formula	system	theory	remark	result
chlorine-covered germanium (110) surface	reaction AsH3(g) + Cl* → AsH2* + HCl(g) (exchange with a surface group; the two bonds swap partners) at a surface Ge atom, surface supercell of 1.36 nm²	transition-state theory on ωB97M-V//r2SCAN+rVV10 with a CCSD(T) cluster correction	not checked against measurements; includes the strain of a crowded layer	log10 of the reaction rate per free site in s⁻¹ from the gas at 1 Torr and 300 °C -16.4; log10 of the reaction rate per free site in s⁻¹ from the gas at 1 Torr and 400 °C -13.6; log10 of the reaction rate per free site in s⁻¹ from the gas at 1 Torr and 500 °C -11.6; log k (base 10, s⁻¹) referenced to the adsorbed state, T = 300 °C -8.7; log k (base 10, s⁻¹) referenced to the adsorbed state, T = 400 °C -5.9
H-terminated Ge(001)-(2×1) except at the reaction site	reaction Si3H8(g) → Si2H5* + SiH3* (dissociative adsorption; Si2H5 goes to the Ge atom and SiH3 to the Sn atom) at neighbouring atoms of two dimers in one row (bare Ge and bare Sn), surface supercell of 2.56 nm²	transition-state theory on RPBE//r2SCAN+rVV10	r2SCAN+rVV10 missed its lab check on barriers; a lower path may exist	log10 of the reaction rate per free site in s⁻¹ from the gas at 1 Torr and 300 °C -9.4; log10 of the reaction rate per free site in s⁻¹ from the gas at 1 Torr and 400 °C -8.0; log10 of the reaction rate per free site in s⁻¹ from the gas at 1 Torr and 500 °C -7.0
H-terminated Si(001)-(2×1) except at the reaction site	reaction GeH3Cl(g) → GeH3* + Cl* (dissociative adsorption) at neighbouring atoms of two dimers in one row (bare Si and bare Si), surface supercell of 2.36 nm²	transition-state theory on rev-vdW-DF2//r2SCAN+rVV10	r2SCAN+rVV10 missed its lab check on barriers	log10 of the reaction rate per free site in s⁻¹ from the gas at 1 Torr and 600 °C 4.3; log10 of the reaction rate per free site in s⁻¹ from the gas at 1 Torr and 800 °C 4.0; log10 of the reaction rate per free site in s⁻¹ from the gas at 1 Torr and 1000 °C 3.7; log k (base 10, s⁻¹) referenced to the adsorbed state, T = 400 °C 11.4; log k (base 10, s⁻¹) referenced to the adsorbed state, T = 600 °C 11.6; log k (base 10, s⁻¹) referenced to the adsorbed state, T = 800 °C 11.8
bare monoclinic WO3(001)	etch step CCl4(g) → CCl3 (near the surface, with no covalent bond to it) + Cl (on 1 W), where the CCl3 is held as a cation (CCl4 breaking its C-Cl bond), 1.08 nm² cell	transition-state theory on rev-vdW-DF2//r2SCAN+rVV10	not checked against measurements; the saddle may be that of another motion	log10 of the reaction rate per free site (s⁻¹) from the gas at 1 Torr and 25 °C -11.9; log10 of the reaction rate per free site (s⁻¹) from the gas at 1 Torr and 250 °C -5.9; log10 of the reaction rate per free site (s⁻¹) from the gas at 1 Torr and 600 °C -2.6; common logarithm of the elementary-step rate constant in s⁻¹ at 25 °C, referenced to the adsorbed state -6.6; common logarithm of the elementary-step rate constant in s⁻¹ at 250 °C, referenced to the adsorbed state 1.8; common logarithm of the elementary-step rate constant in s⁻¹ at 600 °C, referenced to the adsorbed state 6.2